HSE06 run on wolframite TaInO4, (001) slab, 10.3-Å-thick slab finished: IP = 7.83 eV
PBE run on ordered Mg0.75Zn0.25O (space group #221) finished: cell volume per atom = 9.8 Å3/atom
PBE+D3 run on SnO2 (tin oxide) (space group #154) finished: calculated minimum vertical band gap = 1.917 eV; vs observed: SnO2 (P42/mnm): band gap = 3.6 eV (n-type)
HSE06 run on Sc3In5BAl3N12 (space group #157) finished: calculated bandgap = 2.07 eV
LDA run on CdCl2 (cadmium chloride) (space group #166), sheet, 4-layer slab finished: IP = 8.10 eV
PBEsol run on LiYAlSi2 (lithium yttrium aluminum silicide) (space group #44) finished: calculated bandgap = 0.00 eV
rev-vdW-DF2 run on TaMoAs2I2 (space group Cm), sheet, 2 layers finished: average DOS within approximately ±0.2 eV of the Fermi level = 0.418 states/eV per atom
PET-OMat-S (machine-learned potential) run on Ba-Mg-Zr-Co compound Ba2Mg3Zr2Co2 (space group #10) finished: K0 = 37 GPa
PBE run on L12 ScAl3 (space group Pm-3m), neutral N interstitial, 32-atom cell, Sc-rich (remark: doubtful: it includes the strain energy of another functional's geometry) finished: E_f = -0.40 eV
r2SCAN run on TiNiS2 (titanium nickel sulfide) (space group #44), (010) slab, 11.2-Å-thick slab finished: average DOS within approximately ±0.2 eV of the Fermi level = 0.514 states/eV per atom
PBEsol run on InGaAl2O6 (indium gallium aluminum oxide) (space group #8), neutral vacant Al site (4-fold site), 30-atom simulation cell finished: average outward displacement of the defect's nearest neighbors = 0.288 Å, displacement d_max of the most displaced host atom = 0.586 Å
LAK run on Na4MoWO8 (sodium molybdenum tungsten oxide) (space group #216) (remark: doubtful) finished: electron band mass = 7.82 m0